DFT results

Compound	Theory	Remark	Result
amorphous B60Al20Zn20 oxide	r2SCAN+rVV10	a learned potential made the glass	density (d) 2.816 g/cc; elastic modulus (E) 59.4 GPa; cation coordination number (mean) 3.64; average nearest-neighbor bond length 1.636 Å; E_form -2.50 eV/atom
amorphous Ge17Te83	r2SCAN+rVV10	a learned potential made the glass	density (d) 5.494 g/cc; elastic modulus (E) 19.0 GPa; average coordination number 2.50; E_form 0.0920 eV/atom
amorphous Mo58Ti16Al14Nb12	DFT (r2SCAN)	a learned potential made the glass	density (d) 7.945 g/cc; average coordination number 12.7; average nearest-neighbor bond length 2.879 Å; E_form 0.0881 eV/atom
amorphous Si67P26La7 oxide	r2SCAN+rVV10	a learned potential made the glass	density (d) 2.610 g/cc; elastic modulus (E) 61.0 GPa; cation coordination number (mean) 4.24; average nearest-neighbor bond length 1.700 Å; E_form -2.83 eV/atom
amorphous Ti14Te19.3O66.7	r2SCAN+rVV10	a learned potential made the glass	density (d) 4.902 g/cc; elastic modulus (E) 60.5 GPa; cation coordination number (mean) 4.53; average nearest-neighbor bond length 1.941 Å; E_form -2.01 eV/atom
iron-boron glass (68 at.% Fe and 32 at.% B)	DFT (r2SCAN)	a learned potential made the glass	density (d) 7.109 g/cc; average coordination number 11.9; average nearest-neighbor bond length 2.395 Å; E_form -0.0266 eV/atom
iron-tantalum-phosphorus glass (63 at.% Fe, 17 at.% Ta and 20 at.% P)	DFT (r2SCAN)	a learned potential made the glass	density (d) 9.363 g/cc; average coordination number 12.1; average nearest-neighbor bond length 2.625 Å; E_form -0.164 eV/atom
amorphous Al15.7Si13.9Zr3.6B3.3O63.5	r2SCAN+rVV10	a learned potential made the glass	density (d) 2.998 g/cc; elastic modulus (E) 97.4 GPa; cation coordination number (mean) 4.35; average nearest-neighbor bond length 1.761 Å; E_form -3.07 eV/atom